We ran GGA-PBEsol on intermetallic NbNi3 [#69] and found that its density of states N(E) averaged over approximately EF ± 0.4 eV is 0.522 states/eV per atom and its maximum phonon frequency at Γ (simulation cell) is 265.7 1/cm.
When FrScSe2 (francium scandium selenide) [#166] is calculated with r²SCAN, the me* is 0.55 m_e.
We ran r²SCAN on ordered SnSe0.5S1.5 [#166] ((0001) plane strained biaxially by +1.2%) and found that its E(ε) − E(0) is 2.069 meV/atom and its mean in-plane stress (negative in compression) is 1.101 GPa.
We ran HSE12 on intermetallic NbCuNi6 [#65] and found that its calculated E_gap is 0.00 eV.
We ran mBJ on BeAl2SiAs4 [I-42m] and found that its calculated E_gap is 1.87 eV.
When Cd4SSe2Te [#160] (+2% biaxial (10-10) strain at constant perpendicular cell length) is calculated with GGA-PBEsol (remark: without LO-TO splitting), the highest phonon wavenumber at q = 0 (without LO–TO splitting) is 257 1/cm.
We ran HSE06+BSE on CaGa2SiN4 [#121] and found that its refractive index n at 589 nm with electron-hole interaction is 2.397.
We ran optB86b-vdW on intermetallic MnPb [#198] and found that its density of states N(E) averaged over approximately EF ± 0.2 eV is 1.003 states/eV per atom, its spin polarization P close to the Fermi level is -48.49 % and its highest spin moment of any atom is 3.656 Bohr magnetons.
When intermetallic TiCu4Al3 [#139] is calculated with rVV10, the calculated E_gap is 0.00 eV.
When In2GaAlP3Sb [#8] ((001) plane strained biaxially by +1%) is calculated with optB88-vdW, the E(ε) − E(0) is 1.444 meV/atom and the mean in-plane stress (negative in compression) is 0.856 GPa.
In experiments on AgCl (Fm-3m), the smallest direct gap is 5.15 eV. When AgCl [P63/mmc] is calculated with HISS, the calculated smallest valence-to-conduction band gap at the same k-point is 3.671 eV.
When Ca3PBrI2 [#6] is calculated with r2SCAN+SOC, the me* is 0.70 m_e.